formula & symmetry & system & functional & remark & result \\
\hline
wurtzite AlN & P6$_3$mc & defect pair of a Ge substitutional on Al and H in an interstitial position, charge -1, spin 1/2, about Cs symmetry, nucleus: Al with 4 N at 1.87 to 1.90 Å, 6.23 Å from the atom with the most spin, mean of 2 alike & HSE06 & this charge is never the stable one; rough, as it's sensitive to the k-mesh; the isotropic part lacks core polarization & isotropic ²⁷Al hyperfine coupling a 7.44 MHz; axial ²⁷Al hyperfine coupling b (A∥ = a + 2b) 0.14 MHz \\
zircon-type HfSiO$_4$ & - & Mo in an interstitial position & DD-RSH-CAM & - & distance from the Mo atom to its nearest neighbour, O (charge +4) 1.81 Å \\
Pca2_1 Hf$_{0.5}$Zr$_{0.5}$O$_2$ (101) slab in vacuum (4 cation layers) & - & polar axis c, Hf and Zr in alternate planes, with 1 × (F⁻ added on the positive face and O replaced by F on the negative face) per 37 Å² cell & one-shot HSE06 on r²SCAN+rVV10 orbitals and geometries & not checked against measurements; the bare film is only metastable & energy change from the bare film (per pair of charges put on the faces, taking up HF and giving off H2O, negative if favorable) -3.557 eV; change in ionisation energy from the bare film (from the bulk band edge, mean of both faces) 1.29 eV \\
ordered Ga$_{0.875}$Al$_{0.125}$As & F$\bar{4}$3m & P in an interstitial position, an ordered alloy, with the pure elements as reservoirs & rev-vdW-DF2 with HSE06 band edges & a lower state may be missing; not checked against measurements & formation energy with Fermi level in mid gap 3.14 eV; most stable charge with Fermi level in mid gap 0.00 e \\
the reaction Ni(CH2CHCH2)* + H* → Ni* + CH3CHCH2* on Al-terminated Ni2Al3(10-11) & - & - & harmonic transition-state theory on optB88-vdW//rev-vdW-DF2 & the same calculation in rev-vdW-DF2 missed its lab check on barriers; the surface itself rearranges; the saddle is only one stage's, and another may be higher; DFT didn't follow the whole path & log10 of the forward rate constant in s⁻¹ (200 °C, per site at unit coverages) -2.2; log10 of the forward rate constant in s⁻¹ (300 °C, per site at unit coverages) 0.3; log10 of the forward rate constant in s⁻¹ (400 °C, per site at unit coverages) 2.0 \\
amorphous Si2N2O with 1.7 NH2, 3.4 OH and 3.4 NH per nm² & - & etch step (*NH)(*O)SiF2 + HF(g) + NH3(g) → (*NH)SiF3 + *OH + NH3(g) (HF breaking the Si-O back bond, with NH3 as the proton's relay; once the site has reacted with 1 HF), at the Si that starts bonded to F at 1.58, F at 1.60, O at 1.62 and N at 1.68 Å, whose 1.62 Å bond breaks, 1.18 nm² cell & r²SCAN+rVV10 & its edge-sharing tetrahedra may be unusually reactive; one patch of a glass that a learned potential made; one site of one small amorphous model; the surface is metastable, as it has a lower form & length of the new Si-F bond in the product 1.60 Å; length of the new O-H bond in the product 0.99 Å \\
HfN & Fm$\bar{3}$m & random distribution of F on the N sublattice, 2.9 per 100 lattice sites, or 6% of the N sites & LDA on PBEsol geometries & - & density of states at the Fermi level 0.31 states/(eV atom) \\
gaseous AlH2(PH3) & - & name: dihydrido(phosphine)aluminium & binary-encounter-Bethe (BEB) theory on G0W0 levels//ωB97X-D3(BJ) & this method missed its lab check & peak total electron-impact ionization cross section 10.1 Å² \\
3-atom Co cluster supported on α-cristobalite SiO$_2$(101) with a single-silanol density of 4.9 nm⁻² & - & lowest heaped or upright form & r²SCAN+rVV10 & may include a change of the surface itself & shortest Co-Co distance within the cluster 2.18 Å; shortest distance to a surface O atom 1.99 Å; net Bader charge on the cluster 0.13 e; net Hirshfeld spin moment on the cluster 5.2 μB; adhesion energy against the free cluster frozen in this shape (positive if bound) 1.31 eV \\
the reaction SiHCl3* → SiHCl2* + Cl* on Ni/Si-terminated NiSi(010) (axes b < a < c) & - & - & optB88-vdW//rev-vdW-DF2 & the same calculation in rev-vdW-DF2 missed its lab check & activation barrier from the adsorbed reactant 0.25 eV; energy of the transition state relative to the gas-phase reactant -0.73 eV \\
clean (110) surface of InP & - & C atom (in C2H5Zn; bonded to 3 H and C) of the adsorbed product of the step ZnEt2 → ZnEt* + Et*, coverage 0.68 per nm² & r²SCAN ΔSCF on r²SCAN+rVV10 geometries & not checked against measurements; the product may have lower forms & core-level C 1s binding-energy shift (relative to C bonded to 3 H and C in gaseous ZnEt2) -0.73 eV; initial-state part of the C 1s shift (relative to C bonded to 3 H and C in gaseous ZnEt2) 0.69 eV; final-state (screening) part of the C 1s shift (relative to C bonded to 3 H and C in gaseous ZnEt2) -1.42 eV \\
Mg-substituted wurtzite ZnS (16.7% cation-site substitution) & - & stress-free, one quasi-random Zn40Mg8S48 cell & HSE06 & not checked against measurements & lattice constant a 3.866 Å; lattice constant c 6.312 Å \\